Simulation summary

| Compound | Space group | Theory | Result | expt. |
|---|---|---|---|---|
| Sc3MgIn4 | I4/mmm | PBEsol | calculated bandgap energy 0.00 eV | - |
| Nd2(SO4)3 | C2/c | HSE06 | enthalpy of formation -2.23 eV per atom | formation enthalpy = -948.1 kcal/mol, or -2.418 eV/atom (298 K) |
| (0001) Bi4MgTe7 surface | No. 164 | r2SCAN+rVV10 | surface energy 0.15 J/m² | - |
| CaTiGeO5 | No. 15 | r2SCAN | magnetization M 0.00 Bohr magnetons per atom | - |